According to PBEsol on HSE06 geometries, a complex of a substitutional N impurity at the O site and a substitutional Sr impurity at the Hf site in monoclinic HfO2 (charge +2, spin 1/2, on the O site with 3 Hf at a mean 2.08 Å, about C1 symmetry, nucleus: Hf with 7 O at 2.02 to 2.24 Å and 1 N at 2.56 Å, 2.56 Å from the atom with the most spin) (remark: the isotropic part lacks core polarization) has an isotropic hyperfine coupling constant of ¹⁷⁷Hf of 18.0 MHz and a ¹⁷⁷Hf dipolar HFC A_dip (A∥ = A_iso + 2A_dip) of 1.06 MHz.